Formula; Space group; Case; Functional; Result
Cd6SSe5; No. 156; +2.25% shear deformation between [0001] and [11-20]; PBE; "mean distance to the nearest neighbour 2.652 Å; shortest distance from Se to its first shell of neighbours 2.672 Å; longest distance from Se to its first shell of neighbours 2.693 Å"
Ag2Ni3Ru5; No. 65; in the unit cell of Ru5Pt3Ag2; PBE; "mean distance to the nearest neighbour 2.642 Å; mean distance from the Ni site to its 12 nearest neighbours 2.753 Å"
BST50 (BaSrTi2O6); No. 225; +3% shear deformation between [110] and [001]; PBE; "mean distance to the nearest neighbour 2.152 Å; shortest distance from Ba to its first shell of neighbours 2.788 Å; longest distance from Ba to its first shell of neighbours 2.848 Å"
Cu7AgO4; No. 10; under biaxial strain of +1.5% in the (010) plane, other dimensions fixed; PBEsol; "mean distance to the nearest neighbour 1.873 Å; shortest distance from Cu to its first shell of neighbours 1.836 Å; longest distance from Cu to its first shell of neighbours 1.871 Å"
CuAu-type GaInAs2; -; uniaxial ε_[110] = +3%, ε⊥ = 0; PBE; "mean distance to the nearest neighbour 2.583 Å; shortest distance from In to its first shell of neighbours 2.674 Å; longest distance from In to its first shell of neighbours 2.674 Å"
vacancy-ordered double perovskite K2PtBr6; Fm-3m; on the lattice of K2PtCl6; PBE; "mean distance to the nearest neighbour 2.711 Å; mean distance from the Br site to its first shell of neighbours 2.475 Å"
Zr10SiAsSb6; No. 162; uniaxial ε_[0001] = +2%, ε⊥ = 0; LDA; "mean distance to the nearest neighbour 2.813 Å; shortest distance from Zr to its first shell of neighbours 2.662 Å; longest distance from Zr to its first shell of neighbours 3.173 Å"
ferberite (FeWO4); P2/c; +2% uniaxial strain along [001], other dimensions held; PBEsol; "mean distance to the nearest neighbour 1.903 Å; shortest distance from W to its first shell of neighbours 1.826 Å; longest distance from W to its first shell of neighbours 2.108 Å"